DFT results

When Ni/Si-terminated NiSi(111) with one Ni atom 0.3 Å below the surface replaced by Ti (axes b < a < c, Ti relaxes off the site) is calculated with rev-vdW-DF2, the vertical position of Ti above the clean surface's outermost atoms is -0.45 Å, the off-center displacement of Ti is 1.34 Å, the r(Ti–nearest Si) is 2.46 Å, the r(Ti–nearest Ni) is 2.78 Å, the net charge on titanium (Bader partitioning) is 1.17 e and the maximum displacement of the host atoms is 1.01 Å.